DFT results

formula & symmetry & case & theory & remark & result \\
\hline
clean MgO(100) & - & O atom (bonded to C, and to Mg of the surface; O-C 1.16 Å, O-surface Mg 2.35 Å; one of 2 alike) of intact adsorbed W(CO)6, surface concentration Γ = 0.71 nm⁻² & r2SCAN ΔSCF on r2SCAN+rVV10 geometries & its lab check passed, but had no case like this & core-level O 1s binding energy (from the vacuum level of the adsorbate-free surface, calibrated to one measured line) 537.41 eV; core-level O 1s binding-energy shift (relative to the substrate's own line) 3.53 eV; initial-state part of the O 1s shift (relative to the substrate's own line) 3.77 eV; final-state (screening) part of the O 1s shift (relative to the substrate's own line) -0.24 eV \\
SiCl4 adsorbed on Si0.5Ge0.5(100)-(2×1), with one Cl on each dimer atom & - & coverage 0.82 per nm², intact & r2SCAN+rVV10 & one random arrangement of the alloy & deformation energy of the surface 0.00 eV; deformation energy of the adsorbate 0.00 eV; interaction energy of the deformed adsorbate and surface -0.29 eV; nonlocal dispersion term of the adsorption energy -0.21 eV; zero-point energy change on adsorption 0.01 eV; highest harmonic wavenumber of the adsorbate 614 cm-1 \\
the reaction H2O* + Cl* → HCl* + OH* on Si-terminated C49-TiSi2(021) (axes a < c < b) & - & - & harmonic transition-state theory on r2SCAN+rVV10//rev-vdW-DF2 & the same calculation in rev-vdW-DF2 missed its lab check on barriers & log10 of the forward rate constant in s⁻¹ (200 °C, per site at unit coverages) 5.2; log10 of the forward rate constant in s⁻¹ (300 °C, per site at unit coverages) 6.3; log10 of the forward rate constant in s⁻¹ (400 °C, per site at unit coverages) 7.1; log10 of the backward rate constant in s⁻¹ (300 °C, per site at unit coverages) 8.0 \\
Si₄₂C₁₀O₆₄ model of amorphous silicon oxycarbide containing 9 at.% carbon and no hydrogen & - & one He atom, min.-energy site, 1 cell, d(center–nearest atom) = 2.94 Å in pristine glass, min. contact d(He···O) = 2.94 Å & rev-vdW-DF2 on r2SCAN+rVV10 geometries & not checked against measurements; the glass is a bond-switching model & solution energy (from the free gas, negative if bound) -0.06 eV \\
amorphous mixed oxide of indium, gallium and zinc in the atomic proportions 4:2:3 & - & O atom (bonded to 1 In and 3 Zn; 3.07 Å from the defect) at an O vacancy holding one H (charge -1; as H on metal; the missing O was bonded to 3 In and 1 Zn; nearest metals In at 2.2 Å, In at 2.2 Å, Zn at 2.3 Å, In at 2.3 Å and Ga at 3.2 Å) & LAK on r2SCAN geometries & such values missed their lab check; a learned potential made the glass; it may ionize in a larger cell; metals trap two of the electrons, and in HSE06 such forms are almost never as stable as charge +1; the sign means little, as η is near 1 & quadrupole coupling C_Q of ¹⁷O 2.86 MHz \\
tetragonal WSi₂ (tungsten disilicide) & I4/mmm, No. 139 & self-supporting film (orientation (110), thickness 0.68 nm), conduction along [1-10] at 300 K, 3 atomic planes thick & PBEsol on rescaled r2SCAN geometries & not checked against measurements & ballistic conductance per width (Fermi level shifted by -0.2 eV) 8.40 G₀/nm; ballistic conductance per width (Fermi level shifted by -0.1 eV) 8.17 G₀/nm; ballistic conductance per width (Fermi level shifted by +0.1 eV) 5.17 G₀/nm; ballistic conductance per width (Fermi level shifted by +0.2 eV) 4.33 G₀/nm \\
the gas-phase dissociative ionization e⁻ + GeH(OH)2 → GeH(OH)⁺ + OH + 2 e⁻ & - & - & ωB97M-V//ωB97X-D3(BJ) & not checked against measurements & thermochemical threshold energy at 0 K 11.69 eV \\
α-cristobalite SiO₂(101) slab bearing 4.9 single silanols (≡Si-OH) per square nanometer of surface & - & band of the bend of CH bonded to two C and Hf (the 5th highest in wavenumber of 5 such; 3 modes per cell) at the reacting site before the step O-Hf(C5H5)(NMe2)2* → O-HfH(C5H5)(NMe2)* + MeN=CH2 (earlier: HfCp(NMe2)3 binds at O-H and loses NMe2 as HNMe2), slab model with a cell area of 1.6 nm² & DFT (PBEsol) & such values missed their lab check in r2SCAN+rVV10 & harmonic wavenumber (intensity-weighted mean) 791 cm-1 \\